Simulation summary

compound  system  functional  remark  zero-point energy correction to E_sol at the most stable site, N2(g) reference [eV]
additional N atom in a-W2C  averaged over the simulated samples  r2SCAN meta-GGA  not checked against measurements; a most stable site has a host atom moved to another place, and a lower one may have been missed; a learned potential made the glass  0.03